{"formula": "cubic TlBaScF6", "sg": "F-43m", "xc": "r2SCAN0", "theoretical minimum vertical gap between the valence and conduction bands [eV]": 8.05, "mass density [g/cm³]": 4.40, "energy relative to the most stable decomposition products [meV/atom]": 98}
{"formula": "monoclinic ordered Hg0.75Cd0.25O", "sg": "C2/m", "xc": "HSE06", "theoretical minimum vertical gap between the valence and conduction bands [eV]": 2.43}
{"formula": "TiNBr", "sg": "Pca21", "xc": "HSE06", "theoretical minimum vertical gap between the valence and conduction bands [eV]": 2.80}
{"formula": "orthorhombic Cd2GeSe4", "sg": "Pnma", "xc": "HSEsol", "theoretical minimum vertical gap between the valence and conduction bands [eV]": 1.30, "mass density [g/cm³]": 5.77, "energy relative to the most stable decomposition products [meV/atom]": 44}
{"formula": "orthorhombic CaAgP", "sg": "Pnma", "xc": "HSE06", "theoretical minimum vertical gap between the valence and conduction bands [eV]": 0.88}
{"formula": "orthorhombic RbLuHfO4", "sg": "Pmma", "xc": "HSEsol", "theoretical minimum vertical gap between the valence and conduction bands [eV]": 5.73, "mass density [g/cm³]": 6.81}
{"formula": "cubic RbBF4", "sg": "F-43m", "xc": "HSE06", "theoretical minimum vertical gap between the valence and conduction bands [eV]": 9.40}
{"formula": "orthorhombic NaSc(CN2)2", "sg": "Pbcn", "xc": "HSE06", "theoretical minimum vertical gap between the valence and conduction bands [eV]": 4.51}